rev-vdW-DF2 predicts that cyclo[CH2CH2CH2CHCH] adsorbed on Mo(111) (remark: this method missed its lab check) has an E_ad (negative = bound) of -1.70 eV and a ΔE_f [CH4(g)/H2(g) reference] of 3.11 eV.

HSE06-D3(BJ)//r2SCAN+rVV10 with a CCSD(T) cluster correction predicts that the etch step (*O)2Si(CH3)2 + HF(g) + NH3(g) → (*O)2SiF(CH3) + CH4(g) + NH3(g) (HF replacing CH3, with NH3 as the proton's relay) on amorphous SiO2 with a surface Si-CH3 density of 4.1 nm⁻² (central Si with r(Si–O) = 1.64, 1.65 Å and r(Si–C) = 1.84, 1.85 Å before reaction, scissile bond 1.84 Å, A_cell = 1.45 nm²) (remark: not checked against measurements; one patch of a glass that a learned potential made; one site of one small amorphous model) has a coadsorption energy E_coads of both reactant molecules (negative = bound) of -0.96 eV.

HSE06 on r2SCAN geometries gives an In atom (neighbours O at 2.09, 2.20, 2.21, 2.21, 2.25 and 2.27 Å; nearest metal Zn at 3.03 Å; 3.64 Å from the defect) at an O vacancy (charge +1; the missing O was bonded to 2 In and 2 Zn; nearest metals Zn at 2.0 Å, In at 2.0 Å, In at 2.4 Å, Zn at 2.8 Å and In at 3.4 Å) in In-Ga-Zn oxide (amorphous, 2:1:3 metal atomic ratio) (remark: not checked against measurements; a learned potential made the glass; it may ionize in a larger cell; this method's Ga and In couplings were 30 to 70% too small in two measured radicals; the isotropic part lacks core polarization; this form is never the stable one in HSE06) an isotropic hyperfine constant A_iso of ¹¹⁵In of 119 MHz, a weakest principal hyperfine coupling to the indium-115 nucleus of 118 MHz, an A_mid(¹¹⁵In) (hyperfine principal value of intermediate magnitude) of 119 MHz and a strongest principal hyperfine coupling to the indium-115 nucleus of 120 MHz.

r2SCAN + dilute-defect thermodynamics gives a missing vanadium atom in vanadium trialuminide (No. 139) (D0_22 structure) (remark: not checked against measurements) an effective energy of formation of the defect at low temperature, stoichiometric crystal of 1.37 eV.

RPBE-D3//r2SCAN+rVV10 predicts that HCOOH adsorbed on Si(100)-(2×1), with one NH2 and one H on each dimer, and every NH2 on the same side of the row (coverage 0.85 per nm², intact) (remark: not checked against measurements; at best metastable, as a reacted form is lower in r2SCAN+rVV10) has an energy of adsorption, negative when adsorption is favorable of -0.60 eV.

HISS gives Ru incorporated on the Hf sublattice in monoclinic hafnium dioxide (net spin moment: 0 μB for charge -2, 1 μB for charge -3) (remark: a lower electronic state was found; one charge is never the lowest (negative U); one vibration describes it poorly; such values missed their lab check) a Huang–Rhys factor S for relaxation in charge state -2 from the geometry of charge state -3 of 93, an effective phonon energy at charge -2, -2/-3 configuration coordinate of 28 meV and an effective phonon energy at charge -3, -2/-3 configuration coordinate of 21 meV.

ωB97X-D3(BJ) gives the reactant complex of the gas-phase insertion NbH3Cp2 + SiH2 → NbH2(SiH3)Cp2 (singlet spin state) a Nb-H internuclear distance for the bond broken in going from reactants to products of 1.83 Å, a Mayer bond order of the Nb–H bond broken in the reaction of 0.55, a r_Nb–Si (bond formed during the reaction) of 3.11 Å, a Nb-Si Mayer bond order (bond formed by the reaction) of 0.48, a r_Si–H (bond formed during the reaction) of 1.73 Å and a Si-H Mayer bond order (bond formed by the reaction) of 0.39.

r2SCAN+rVV10 predicts that a C atom (in C6H18N3Si; bonded to 3 H and N; C-N 1.45 Å; one of 5 alike) of reacted SiH(NMe2)3 (split into C6H18N3Si (on O and Zn) and H (on Ga)) on bare amorphous InGaZnO4 (coverage 0.86 per nm²) (remark: one small patch, and a learned potential made the glass; other products may be lower) has a minimum C–H bond length of 1.08 Å, a longest C–H bond of 1.10 Å and a height along the surface normal, measured from the adsorbate-free slab's topmost heavy atom of 2.5 Å.

r2SCAN molecular dynamics predicts that the Si knock-on in silicon carbide (No. 186) (4H, [1 -0.01 -0.99 -0.23] PKA from one of the symmetry-inequivalent sites, CN = 4 (C), 192-atom box, 0 K, E_PKA = 20.6 eV, 4° off a NN direction, impact parameter b = 0.1 Å for C at 1.9 Å downrange, single run) has a time of maximum potential energy of 39.7 fs, a PKA displacement at the potential energy maximum of 0.85 Å, a minimum C–C distance reached in the cell of 1.29 Å, a minimum C–Si distance reached in the cell of 1.33 Å and a minimum Si–Si distance reached in the cell of 2.33 Å.

r²SCAN gives interstitial O in a non-crystalline In-Ga-Zn mixed oxide (In:Ga:Zn = 5:1:6 by moles of metal) (charge -2, as an oxide ion, with O bonded to Zn at 2.00 Å, In at 2.16 Å, In at 2.17 Å, In at 2.26 Å) (remark: a learned potential made the glass) a highest harmonic LVM wavenumber of the defect in a rigid host of 488 cm⁻¹ and a q_Bader of that O of -1.29 e.

PBEsol + non-self-consistent spin-orbit coupling on rescaled r2SCAN geometries predicts that a free-standing (100) nanofilm (thickness 1.16 nm) of iridium (No. 225) (6-atomic-layer slab, ordered O adsorption on the top side at a coverage of 6.7 × 10¹⁴ atoms/cm²) has a N(E_F) per atom of the conductor of 1.08 states/(eV atom).

r²SCAN predicts that a Zn atom (bonded to 5 O; to 4 O without the defect; 2.63 Å from the defect) at interstitial H (charge -1; as a hydroxyl; nearest metals Zn at 2.3 Å, Ga at 2.5 Å, Ga at 2.5 Å, Zn at 2.6 Å and Zn at 2.8 Å) in In-Ga-Zn oxide (amorphous, 2:1:2 metal atomic ratio) (remark: such values missed their lab check; a learned potential made the glass; metals trap two of the electrons, and in HSE06 such forms are almost never as stable as charge +1) has a ⁶⁷Zn quadrupole coupling C_Q (eQV_zz/h) of 14.4 MHz and a η_Q of 0.61.